Crystal	Space group	System	Method	Remark	Result
GaSbCl6	Cc	-	HSE06 hybrid DFT	-	calculated smallest valence-to-conduction band separation at the same k-point 4.37 eV
Re2CuSnSb4	I-42m	-	r2SCAN meta-GGA	-	maximum on-site magnetic moment 0.30 Bohr magnetons; magnetisation μ_0M 0.00 T; magnitude of the spin polarisation P at the Fermi energy 0.0 %; min(E_non-FM) − E_FM -1 meV per magnetic atom
NbV2B6	P6/mmm	-	DFT (PBE)	-	formation energy from the elements -0.73 eV atom⁻¹
K2MnTiBr6	Pmc21	-	r²SCAN+U+rVV10	-	crystallographic density D_x 3.67 g/cc; energy relative to competing phases 21 meV atom⁻¹
LaMnRuO6	P4/nmm	-	r2SCAN meta-GGA	-	crystallographic density D_x 5.89 g/cc; energy relative to competing phases 120 meV atom⁻¹; E_coh per atom 5.49 eV atom⁻¹
KBeF3	P212121	-	DFT (PBE)	-	atomic volume 15.7 Å^3/atom
Na3TcCl6	R-3	-	r2SCAN meta-GGA	-	formation energy from the elements -1.60 eV atom⁻¹
Al3VO6	R-3	-	r²SCAN+U	-	crystallographic density D_x 4.25 g/cc; energy relative to competing phases 17 meV atom⁻¹
Ni4Al4SnSi	P3m1	-	DFT (PBE)	-	crystallographic density D_x 5.70 g/cc; E_coh per atom 4.55 eV atom⁻¹; electronic DOS g(E_F) 0.22 per eV per atom
Ca2ZrBr6	P21/m	-	r²SCAN+rVV10	the magnetic order is undecided	net magnetization 0.00 μB/atom
ScPdAl	P63/mmc	-	r2SCAN meta-GGA	-	formation energy from the elements -0.84 eV atom⁻¹
ordered Mg0.5Zn0.5S	I-42d	-	DFT (PBE)	-	atomic volume 21.6 Å^3/atom
NaFeO2	Pna21	-	r²SCANh	-	calculated energy gap 4.10 eV
ordered Cs0.5K0.5	Fm-3m	-	DFT (PBE)	-	formation energy from the elements 0.10 eV atom⁻¹
Lu2Mn3Ni14	R-3m	-	r2SCAN meta-GGA	-	crystallographic density D_x 9.28 g/cc; energy relative to competing phases 86 meV atom⁻¹; E_coh per atom 4.60 eV atom⁻¹; electronic DOS g(E_F) 0.80 per eV per atom
Mn2Fe2B	Pbcm	-	r2SCAN meta-GGA	the magnetic order is undecided	net magnetization 0.00 μB/atom
K2Mn3Te4	C222	-	r2SCAN meta-GGA	-	net magnetization 0.56 μB/atom
Na4AgHgF8	I4/mmm	-	r2SCAN meta-GGA	-	maximum on-site magnetic moment 0.47 Bohr magnetons; magnetisation μ_0M 0.00 T; min(E_non-FM) − E_FM -42 meV per magnetic atom
Pt5SbTe4	R3m	-	r2SCAN meta-GGA	-	atomic volume 23.9 Å^3/atom
KIr4As3	P4/mmm	spin polarization neglected	r2SCAN meta-GGA	-	formation energy from the elements -0.29 eV atom⁻¹
NiZrF6	Fm-3m	-	r²SCAN+U	-	elastic shear modulus 39 GPa; Young's modulus of elasticity 103 GPa
Fr4BaU3O12	Im-3	-	r2SCAN meta-GGA	-	crystallographic density D_x 8.42 g/cc; energy relative to competing phases 55 meV atom⁻¹
VIrSi	Pnma	-	r²SCAN with spin-orbit coupling, self-consistent	-	K (self-consistent r2SCAN+SOC) 0.77 MJ/m³; MAE per magnetic atom (r2SCAN, self-consistent) 0.201 meV
Ca2CuZn2P3	P63/mmc	-	HSEsol	-	calculated smallest valence-to-conduction band separation at the same k-point 1.25 eV; crystallographic density D_x 4.14 g/cc; energy relative to competing phases -1 meV atom⁻¹
S2F2	C2	-	r²SCAN+D4	-	crystallographic density D_x 1.89 g/cc; energy relative to competing phases 174 meV atom⁻¹
LaCoPtAl5	Imm2	-	r2SCAN meta-GGA	-	crystallographic density D_x 6.13 g/cc; energy relative to competing phases 30 meV atom⁻¹; E_coh per atom 4.76 eV atom⁻¹; electronic DOS g(E_F) 0.36 per eV per atom
4H-BaCrO3	P63/mmc	-	r2SCAN meta-GGA	-	formation energy from the elements -2.65 eV atom⁻¹
YNiP	P63/mmc	-	DFT (PBE)	-	crystallographic density D_x 5.81 g/cc; energy relative to competing phases -93 meV atom⁻¹; E_coh per atom 5.39 eV atom⁻¹; electronic DOS g(E_F) 0.50 per eV per atom
Co2SnGeTe2	P21	-	DFT (PBE)	-	crystallographic density D_x 7.95 g/cc; energy relative to competing phases 48 meV atom⁻¹; E_coh per atom 3.81 eV atom⁻¹
TiNI	Pca21	-	r²SCAN+rVV10	-	calculated difference between the minimum direct gap and the fundamental band gap of the freestanding monolayer 0.06 eV; depth of the highest occupied state below the vacuum level in an isolated layer 6.32 eV; vacuum potential step across an isolated monolayer 0.00 eV; calculated bulk-to-monolayer band-gap widening 0.13 eV; net sheet magnetisation of a free-standing layer 0 μB per nm²
Ni7In2Si8O26	P-1	-	r²SCAN+U	-	atomic volume 10.2 Å^3/atom
KMoS2	P2/c	-	r2SCAN meta-GGA	-	formation energy from the elements -1.01 eV atom⁻¹